Calculated properties

the CF3/cubic TaN(100) adsorption system (bare surface, distorted) (coverage 0.65 per nm², reacted: split into CF2 (on Ta) and F (on Ta), 1 C-F bond opened) was studied in rev-vdW-DF2 (remark: the same calculation in r2SCAN+rVV10 missed its lab check; the thin slab distorts; the surface is metastable, as it has a lower form; other products may be lower), where its energy of reactive adsorption from the gas phase, negative for exothermic adsorption equals -4.01 eV.
The band of the wag of GeH2 bonded to two Si (mixed with the twist of GeH2 bonded to two Si; one mode per cell) at the reacting site before the step H* + H* → H2(g) (with one atom from each of two neighbouring top atoms that aren't dimerised (SiH-H and GeH-H); each site atom also has an outer H) on H-covered Si(001)-2×1 (2.4 nm² cell) was studied in r²SCAN+rVV10, where its harmonic wavenumber equals 588 cm-1 and its harmonic wavenumber with deuterium substituted for hydrogen equals 422 cm-1.
A Zn atom (neighbours O at 1.89, 1.98 and 1.98 Å; nearest metal Ga at 2.75 Å; 1.84 Å from the defect) at an O vacancy (charge +1; the missing O was bonded to 1 In, 1 Ga and 2 Zn; nearest metals Zn at 1.8 Å, Ga at 1.9 Å, In at 2.2 Å, Zn at 2.4 Å and In at 3.4 Å) in a-In–Ga–Zn–O with cation ratio In:Ga:Zn = 1:1:2 was studied in r2SCAN (remark: a learned potential made the glass; it may ionize in a larger cell; this form is never the stable one in HSE06), where its s-projected atomic spin population (PAW sphere) equals 0.011 electrons, its atomic p spin population (PAW sphere) equals 0.023 electrons and its d-orbital spin population in the atom's PAW sphere equals 0.019 electrons.
B2 AgZn (r2SCAN structure) was studied in PBEsol + Boltzmann transport with a constant mean free path (remark: not checked against measurements), where its Δρ⊥/ρ0 (orbital, averaged over three axes, Bλ = 100 T·nm) equals 0.62 %, its Δρ⊥/ρ0 (orbital, averaged over three axes, Bλ = 1000 T·nm) equals 16 %, its longitudinal orbital MR ratio [ρ(B) − ρ(0)]/ρ(0) at Bℓ = 100 T nm, three-axis mean equals 0.16 % and its longitudinal orbital MR ratio [ρ(B) − ρ(0)]/ρ(0) at Bℓ = 1000 T nm, three-axis mean equals 6.2 %.